With r²SCAN, we obtain for Rh2(SO4)3 (R-3) an electron Frohlich coupling of 3.04, a hole Frohlich coupling of 4.77 and a mean longitudinal polar phonon of 81 meV. With r²SCAN+rVV10, we obtain for ordered ZrSe₀.₅S₁.₅ (Pmn2₁) (calculated at 300 K) a lattice thermal conductivity (a) of 11 W/(m K), a lattice thermal conductivity (b) of 9.6 W/(m K) and a lattice thermal conductivity (c) of 2.1 W/(m K). Calculations on NaNbS₂ (P6₃/mmc) with r²SCAN yield a formation energy of -1.43 eV/atom. With r²SCAN+U and HSE06, we obtain for Be₃Mn₄Ge₃O₁₂S (P4̄3n) a strongest infrared line of 767 cm-1, a strongest infrared line's intensity of 5801 km/mol, a total infrared intensity of 14377 km/mol and a highest polar longitudinal frequency of 878 cm-1. With r²SCAN + SOC, we obtain for YBi₂O₄F (P4/mmm) a undoped Seebeck coefficient (900 K) of -482 μV/K. Calculations on NiP (Cmc2₁) with r²SCAN yield a formation energy of -0.44 eV/atom. With r²SCAN, we obtain for YSnF₇ (P2₁/c) a formation energy of -3.52 eV/atom. With HSE06 + SOC, we obtain for Ag₂BiScS₄ (P2/m) a undoped Seebeck coefficient with scattering by density of states (600 K) of 591 μV/K and a undoped Seebeck coefficient with scattering by density of states (900 K) of 402 μV/K. Calculations on Ca₂PtO₄ (Pbam) with r²SCAN yield a mean on site force constant (Ca) of 156 N/m, a mean on site force constant (Pt) of 598 N/m and a mean on site force constant (O) of 196 N/m. Calculations on MnMoF₆ (P1̄) with r²SCAN+U yield a vibrational free energy (50 K) of 50 meV/atom, a vibrational free energy (100 K) of 48 meV/atom, a vibrational free energy (200 K) of 34 meV/atom, a vibrational free energy (298 K) of 11 meV/atom, a vibrational free energy (600 K) of -97 meV/atom and a vibrational free energy (1000 K) of -298 meV/atom. With r²SCAN+rVV10, we obtain for SrLa₂Se₄ (Fd3̄m) (calculated at 300 K) a frequency below which heat is carried in 100 nm grains (50%) of 37 cm-1 and a frequency below which heat is carried in 100 nm grains (90%) of 123 cm-1. Calculations on MnIn₄SnS₈ (R3m) with r²SCAN yield a mean on site force constant (Mn) of 77 N/m, a mean on site force constant (In) of 111 N/m, a mean on site force constant (Sn) of 109 N/m and a mean on site force constant (S) of 102 N/m. Calculations on TmPd₂Si₂ (I4/mmm) with r²SCAN yield a mean on site force constant (Tm) of 83 N/m, a mean on site force constant (Pd) of 129 N/m and a mean on site force constant (Si) of 168 N/m. With r²SCAN+U, we obtain for FrLuMo2O8 (P-3m1) a rms displacement at 298 K (Fr, c) of 0.135 Å, a rms displacement at 298 K (Fr, perpendicular to c) of 0.182 Å, a rms displacement at 298 K (Lu, c) of 0.134 Å, a rms displacement at 298 K (Lu, perpendicular to c) of 0.093 Å, a rms displacement at 298 K (Mo, c) of 0.117 Å and a rms displacement at 298 K (Mo, perpendicular to c) of 0.101 Å. With r²SCAN + SOC, we obtain for hole transport in zircon-type TbAsO₄ a Seebeck coefficient at 300 K (doping 1e+18 per cm³) of 756 μV/K, a Seebeck coefficient at 300 K (doping 1e+19 per cm³) of 558 μV/K, a Seebeck coefficient at 300 K (doping 1e+20 per cm³) of 363 μV/K and a Seebeck coefficient at 300 K (doping 1e+21 per cm³) of 182 μV/K. Calculations on SrMn₂P₂ (I4/mmm) (calculated at 600 K) with r²SCAN yield a lattice thermal conductivity (a) of 2.9 W/(m K), a lattice thermal conductivity (b) of 2.9 W/(m K) and a lattice thermal conductivity (c) of 1.4 W/(m K).